According to DFT-r2SCAN, La₄MgGe₂ (space group Cc) has an electrons per atom (filled shells, La 5d) of 2.3, a band centre from the Fermi level (filled shells, La 5d) of -1.46 eV, an electrons per atom (filled shells, La 4f) of 0.1, a band centre from the Fermi level (filled shells, La 4f) of -1.15 eV, an electrons per atom (filled shells, Ge 4s) of 1.4 and a band centre from the Fermi level (filled shells, Ge 4s) of -7.94 eV.
According to DFT-r2SCAN, YScRh4Ga2 (space group P4/mmm) has an electrons per atom (filled shells, Ga 4s) of 1.2, a band centre from the Fermi level (filled shells, Ga 4s) of -7.23 eV, an electrons per atom (filled shells, Ga 4p) of 2.2 and a band centre from the Fermi level (filled shells, Ga 4p) of -3.60 eV.
According to DFT-r2SCAN, La2CoPd3As4 (space group P-4m2) has an electrons per atom (filled shells, Pd 4d) of 9.2, a band centre from the Fermi level (filled shells, Pd 4d) of -3.84 eV, an electrons per atom (filled shells, As 4s) of 1.6, a band centre from the Fermi level (filled shells, As 4s) of -11.58 eV, an electrons per atom (filled shells, As 4p) of 3.6 and a band centre from the Fermi level (filled shells, As 4p) of -3.92 eV.
At the DFT-r2SCAN level, Zr₂Ti₄Co₃C₃ (space group C2/c) shows an electrons per atom (filled shells, C 2p) of 3.3 and a band centre from the Fermi level (filled shells, C 2p) of -3.41 eV.
According to DFT-r2SCAN, ZnGa3Al2 (space group P-1) has an electrons per atom (filled shells, Zn 3d) of 9.9, a band centre from the Fermi level (filled shells, Zn 3d) of -7.84 eV, an electrons per atom (filled shells, Ga 4s) of 1.2, a band centre from the Fermi level (filled shells, Ga 4s) of -5.84 eV, an electrons per atom (filled shells, Ga 4p) of 2.2 and a band centre from the Fermi level (filled shells, Ga 4p) of -4.17 eV.
At the r2SCAN+rVV10 level, Sn5Te6 (space group R-3m) shows an electrons per atom (filled shells, Sn 5s) of 1.8, a band centre from the Fermi level (filled shells, Sn 5s) of -6.35 eV, an electrons per atom (filled shells, Sn 5p) of 2.1, an electrons per atom (filled shells, Te 5s) of 1.8, a band centre from the Fermi level (filled shells, Te 5s) of -11.27 eV and an electrons per atom (filled shells, Te 5p) of 4.2.
According to r2SCAN+U+rVV10, Ge₂WF₈ (space group P1̄) has an electrons per atom (filled shells, F 2p) of 5.6 and a band centre from the valence band top (filled shells, F 2p) of -5.24 eV.
At the r2SCAN+U level, Ba₂CuMgFe₂F₁₄ (space group C2/c) shows an electrons per atom (filled shells, Ba 5p) of 6.0, a band centre from the valence band top (filled shells, Ba 5p) of -9.41 eV, an electrons per atom (filled shells, Cu 3d) of 9.1, a band centre from the valence band top (filled shells, Cu 3d) of -2.54 eV, an electrons per atom (filled shells, Fe 3d) of 5.5 and a band centre from the valence band top (filled shells, Fe 3d) of -5.53 eV.
According to DFT-r2SCAN, ZrRh₄Zn₂Sn (space group P4/mmm) has an electrons per atom (filled shells, Sn 5s) of 1.3, a band centre from the Fermi level (filled shells, Sn 5s) of -9.02 eV, an electrons per atom (filled shells, Sn 5p) of 2.9 and a band centre from the Fermi level (filled shells, Sn 5p) of -4.53 eV.
At the DFT-r2SCAN level, Ti₂MnIr₂AuAl₂ (space group P4̄m2) shows an electrons per atom (filled shells, Ti 3d) of 2.9, a band centre from the Fermi level (filled shells, Ti 3d) of -2.85 eV, an electrons per atom (filled shells, Mn 3d) of 6.1, a band centre from the Fermi level (filled shells, Mn 3d) of -1.54 eV, an electrons per atom (filled shells, Ir 5d) of 8.1 and a band centre from the Fermi level (filled shells, Ir 5d) of -3.65 eV.
At the DFT-r2SCAN level, Sr₃InGa₃ (space group C2/m) shows an electrons per atom (filled shells, In 5s) of 1.2, a band centre from the Fermi level (filled shells, In 5s) of -5.67 eV, an electrons per atom (filled shells, In 5p) of 2.4, a band centre from the Fermi level (filled shells, In 5p) of -2.45 eV, an electrons per atom (filled shells, Ga 4s) of 1.3 and a band centre from the Fermi level (filled shells, Ga 4s) of -5.95 eV.
According to DFT-r2SCAN, TaRuPtCu (space group F4̄3m) has an electrons per atom (filled shells, Cu 3d) of 9.7 and a band centre from the Fermi level (filled shells, Cu 3d) of -2.79 eV.
According to DFT-r2SCAN, Sillén X1 phase BaBiO₂Br has an electrons per atom (filled shells, Ba 5p) of 5.9, a band centre from the valence band top (filled shells, Ba 5p) of -10.92 eV, an electrons per atom (filled shells, Bi 6s) of 1.6, a band centre from the valence band top (filled shells, Bi 6s) of -8.20 eV, an electrons per atom (filled shells, Bi 6p) of 1.5 and a band centre from the valence band top (filled shells, Bi 6p) of -2.94 eV.
According to DFT-r2SCAN, Rh₂InGa₂ (space group P4/mbm) has an electrons per atom (filled shells, Rh 4d) of 8.4, a band centre from the Fermi level (filled shells, Rh 4d) of -2.87 eV, an electrons per atom (filled shells, In 5s) of 1.1, a band centre from the Fermi level (filled shells, In 5s) of -6.00 eV, an electrons per atom (filled shells, In 5p) of 1.8 and a band centre from the Fermi level (filled shells, In 5p) of -4.73 eV.
At the r2SCAN+rVV10 level, CsTl₂AcCl₆ (space group R3) shows an electrons per atom (filled shells, Ac 5f) of 0.4, a band centre from the valence band top (filled shells, Ac 5f) of -1.57 eV, an electrons per atom (filled shells, Cl 3p) of 5.5 and a band centre from the valence band top (filled shells, Cl 3p) of -1.60 eV.
According to r2SCAN+rVV10, WMoTeSe₃ (space group P6̄m2) has an electrons per atom (filled shells, Te 5p) of 4.0, a band centre from the valence band top (filled shells, Te 5p) of -3.27 eV, an electrons per atom (filled shells, Se 4p) of 4.2 and a band centre from the valence band top (filled shells, Se 4p) of -3.94 eV.
According to DFT-r2SCAN, ErWO₄Br (space group P1̄) has an electrons per atom (filled shells, Br 4p) of 5.5 and a band centre from the valence band top (filled shells, Br 4p) of -1.30 eV.
According to r2SCAN+rVV10, Hg2OI (space group C2/c) has an electrons per atom (filled shells, Hg 5d) of 9.9, a band centre from the valence band top (filled shells, Hg 5d) of -5.95 eV, an electrons per atom (filled shells, O 2p) of 5.1, a band centre from the valence band top (filled shells, O 2p) of -3.41 eV, an electrons per atom (filled shells, I 5p) of 5.6 and a band centre from the valence band top (filled shells, I 5p) of -1.50 eV.
At the r2SCAN+rVV10 level, C12H13Cl3O (space group P21) shows an electrons per atom (filled shells, Cl 3p) of 5.1 and a band centre from the valence band top (filled shells, Cl 3p) of -1.96 eV.
At the r2SCAN+rVV10 level, C₁₃H₁₂S₂ (space group P2₁2₁2) shows an electrons per atom (filled shells, C 2p) of 3.1, an electrons per atom (filled shells, H 1s) of 0.7, a band centre from the valence band top (filled shells, H 1s) of -6.15 eV, an electrons per atom (filled shells, S 3p) of 4.1 and a band centre from the valence band top (filled shells, S 3p) of -3.15 eV.
At the DFT-r2SCAN level, La2YGaC (space group P4/mmm) shows an electrons per atom (filled shells, Ga 4p) of 2.5, a band centre from the Fermi level (filled shells, Ga 4p) of -0.88 eV, an electrons per atom (filled shells, C 2p) of 3.2 and a band centre from the Fermi level (filled shells, C 2p) of -1.82 eV.
According to r2SCAN+rVV10, C₆H₁₄ClEuN₁₀O₇ (space group P1̄) has an electrons per atom (filled shells, O 2p) of 4.8, a band centre from the valence band top (filled shells, O 2p) of -3.72 eV, an electrons per atom (filled shells, N 2p) of 3.4, a band centre from the valence band top (filled shells, N 2p) of -4.77 eV, an electrons per atom (filled shells, H 1s) of 0.5 and a band centre from the valence band top (filled shells, H 1s) of -6.68 eV.
At the r2SCAN+rVV10 level, La2MgN (space group Imma) shows an electrons per atom (filled shells, La 5d) of 1.9, a band centre from the Fermi level (filled shells, La 5d) of -1.80 eV, an electrons per atom (filled shells, La 4f) of 0.2, a band centre from the Fermi level (filled shells, La 4f) of -2.16 eV, an electrons per atom (filled shells, N 2p) of 3.8 and a band centre from the Fermi level (filled shells, N 2p) of -2.98 eV.
According to DFT-r2SCAN, Y₃IrAl₃SnSi (space group P6̄) has an electrons per atom (filled shells, Sn 5s) of 1.2, a band centre from the Fermi level (filled shells, Sn 5s) of -8.26 eV, an electrons per atom (filled shells, Sn 5p) of 3.0, a band centre from the Fermi level (filled shells, Sn 5p) of -2.92 eV, an electrons per atom (filled shells, Si 3p) of 3.1 and a band centre from the Fermi level (filled shells, Si 3p) of -3.03 eV.
According to DFT-r2SCAN, Ti₅Rh₄In (space group P4/mmm) has an electrons per atom (filled shells, Ti 3d) of 2.8, a band centre from the Fermi level (filled shells, Ti 3d) of -2.34 eV, an electrons per atom (filled shells, Rh 4d) of 8.3, a band centre from the Fermi level (filled shells, Rh 4d) of -3.45 eV, an electrons per atom (filled shells, In 5s) of 1.1 and a band centre from the Fermi level (filled shells, In 5s) of -6.32 eV.
At the r2SCAN+rVV10 level, C₁₀H₁₉NO (space group P2₁) shows an electrons per atom (filled shells, N 2p) of 3.8 and a band centre from the valence band top (filled shells, N 2p) of -4.75 eV.
At the DFT-r2SCAN level, La₃YSn₁₂ (space group P4/mmm) shows an electrons per atom (filled shells, Sn 5s) of 1.5, a band centre from the Fermi level (filled shells, Sn 5s) of -7.09 eV, an electrons per atom (filled shells, Sn 5p) of 2.4 and a band centre from the Fermi level (filled shells, Sn 5p) of -2.90 eV.
At the DFT-r2SCAN level, Mg5Pd2ZnIn2 (space group P4/mbm) shows an electrons per atom (filled shells, Pd 4d) of 9.6, a band centre from the Fermi level (filled shells, Pd 4d) of -3.59 eV, an electrons per atom (filled shells, Zn 3d) of 10, a band centre from the Fermi level (filled shells, Zn 3d) of -7.54 eV, an electrons per atom (filled shells, In 5s) of 1.5 and a band centre from the Fermi level (filled shells, In 5s) of -5.66 eV.
According to r2SCAN+rVV10, Ca₃In₂Br₈ (space group C2/m) has an electrons per atom (filled shells, In 5s) of 2.0, a band centre from the valence band top (filled shells, In 5s) of -2.05 eV, an electrons per atom (filled shells, In 5p) of 0.8, an electrons per atom (filled shells, Br 4p) of 5.6 and a band centre from the valence band top (filled shells, Br 4p) of -2.22 eV.
According to r2SCAN+rVV10, In₄SnS₇ (space group Pmn2₁) has an electrons per atom (filled shells, In 5s) of 0.9, a band centre from the valence band top (filled shells, In 5s) of -6.02 eV, an electrons per atom (filled shells, In 5p) of 1.5, an electrons per atom (filled shells, Sn 5s) of 1.8, a band centre from the valence band top (filled shells, Sn 5s) of -4.80 eV and an electrons per atom (filled shells, Sn 5p) of 1.5.
At the DFT-r2SCAN level, Ag₄BrF₃ (space group Cmmm) shows an electrons per atom (filled shells, Ag 4d) of 9.9, a band centre from the Fermi level (filled shells, Ag 4d) of -2.13 eV, an electrons per atom (filled shells, Br 4p) of 5.4, a band centre from the Fermi level (filled shells, Br 4p) of -3.68 eV, an electrons per atom (filled shells, F 2p) of 5.7 and a band centre from the Fermi level (filled shells, F 2p) of -3.99 eV.
According to r2SCAN+rVV10, Cs₂AuI₆Br (space group I4/mmm) has an electrons per atom (filled shells, Br 4p) of 5.1 and a band centre from the valence band top (filled shells, Br 4p) of -2.86 eV.